{"formula": "Y3RuAl3Sn2", "sg": "P-62m", "xc": "vdW-DF2", "remark": "doubtful: it includes the strain energy of another functional's geometry", "heat of formation [eV/atom]": -0.57}
{"formula": "lisiguangite (CuPtBiS3)", "xc": "HSE06", "calculated E_g [eV]": 1.44}
{"formula": "La2RhAu3Zn4", "sg": "P-4m2", "case": "neutral lanthanum-on-gold antisite defect (4-fold site), 30-atom cell", "xc": "r²SCAN", "mean outward relaxation of the nearest neighbours around the defect [Å]": 0.277, "maximum host-atom displacement [Å]": 0.411}
{"formula": "In2Al3O8", "sg": "C2/m", "xc": "rMS-RPBEl", "remark": "doubtful: it includes the strain energy of another functional's geometry", "heat of formation [eV/atom]": -2.10}